DFT results

With GFN1-xTB (tight binding), we obtain for substitutional arsenic on the sulfur site in PtS (platinous sulfide) (P42/mmc, No. 131) (6.25% As doping, -0.75% biaxial strain in the (001) plane) a computed highest occupied to lowest unoccupied eigenvalue gap of 0.000 eV.
With DFT (PBEsol), we obtain for YHf2Zr (Pmm2) a density of states within about 0.4 eV of the Fermi energy of 0.967 states/eV per atom.
Calculations on CoPdNi (P3m1) with DFT (PBEsol) yield a net magnetic moment μ of 0.92 Bohr magnetons per atom.
Calculations on C substituting for N (site 2 of 6) in InGaN2 (P3m1) (1 in 18) with DFT (PBE) yield a substitution energy E_sub of 3.04 eV.
Calculations on the (001) surface of InTe (indium(II) telluride) (Fm-3m, No. 225) (6.3-Å-thick slab) with DFT (PBE) yield a surface energy of 0.10 J/m2.
Calculations on Sc3In2N5 (Immm, No. 71) with DFT (PBEsol) (remark: doubtful) yield an ε(0) of 45.3.
Calculations on BaSi6 (Cmcm, No. 63) with PW91 yield a density of states within about 0.4 eV of the Fermi energy of 0.315 states/eV per atom.
With PBE0@PBE, we obtain for a 2D sheet of SnGeSe2 (Pmc21, No. 26) (1-layer) a computed minimum direct band gap of 2.339 eV.
Calculations on a (0001) slab of Sb (elemental antimony) (approximately 11 Å thick, with Sn on the outermost Sb sites) with DFT (PBEsol) yield a density of states within about 0.2 eV of the Fermi energy of 0.577 states/eV per atom.
With optB88-vdW, we obtain for substitutional chlorine on the oxygen site in lithium niobite (LiNbO2) (sublattice concentration 1/16) (remark: doubtful: the moment doesn't fit the electron count, so bands are partly filled on this k-mesh) a total spin magnetic moment of the cell of 0.749 Bohr magnetons and a maximum local spin moment of 0.152 Bohr magnetons.
With DFT (PBEsol), we obtain for the (10-10) surface of TiC (P63/mmc) (6.2 Å film) a work function of 3.74 eV. Experimentally, TiC (Fm-3m) has a work function of 3.35 eV (apparent (Richardson) work function, thermionic emission).
Calculations on a 2D sheet of ScSbSe2Te with DFT-LDA (remark: doubtful) yield a valence band maximum below the vacuum level of 4.76 eV.
With DFT-LDA, we obtain for ScAlTaNbO8 (Cm, No. 8) a V/N of 12.4 Å³/atom.
Calculations on the (110) surface of SiO2 (C2221) (4.3 Å film) with DFT-LDA yield a surface energy of 0.66 J/m2. As measured, SiO2 (amorphous, fused silica) has a mean surface energy of 0.3 J/m² (approximate, solid-vapour).
Calculations on cubic barium dichloride (Fm-3m, No. 225) with PBEsol+D3(BJ) yield a computed minimum direct band gap of 6.028 eV.
Calculations on a sheet of GeTiO3 (R-3) (1 layer) with MS2 yield an electron affinity χ of 3.88 eV.
With DFT (PBEsol), we obtain for TiCoNiSi2 (I-4m2, No. 119) a density of states within about 0.2 eV of the Fermi energy of 0.754 states/eV per atom.
Calculations on a neutral aluminum monovacancy in Mg2AlNbO6 (R3, No. 146) (40-atom simulation cell, with respect to the elemental phases) with RPBE (remark: doubtful: it includes the strain energy of another functional's geometry) yield a defect formation energy of 10.86 eV.
With DFT (PBEsol), we obtain for MgPb(100) (Pmma, No. 51) (10.7-Å-thick slab) a surface energy of 0.45 J/m2.
Calculations on TiVW2N2 (Imm2) with DFT (PBE) yield a V/N of 11.7 Å³/atom.
With revPBE+D3(BJ), we obtain for substitutional indium on the tin site in a sheet of SnO (tin(II) oxide) (In doping level: 5.56%) (remark: doubtful: the average over energy may be far from the value at the Fermi level itself, and can even change the other way) a density of states within about 0.4 eV of the Fermi energy of 0.084 states/eV per atom.
With rev-vdW-DF2, we obtain for the (11-20) surface of ScAuGe (P63mc) (6.5 Å film) a density of states within about 0.2 eV of the Fermi energy of 0.771 states/eV per atom.
Calculations on substitutional tellurium on the iodine site (site 3 of 4) in AgInI4 (P-3m1, No. 164) (sublattice concentration 1/24) with PBE+D3(BJ) yield an a of 4.220 Å, a lattice parameter c of 25.78 Å, a doped-site bond distance d_avg, averaged over the 3 nearest neighbours of 2.930 Å and a change in average atomic volume of -0.582 %.
With MACE-MPA-0 (machine-learned potential), we obtain for the (110) surface of VNiSi (F-43m) (3.9 Å film) a surface energy of 1.82 J/m2.